Crystal; Space group; Functional; Volume [Å³ per atom]
Ge2BiSb3Te8; C222; DFT-PBE; 32.8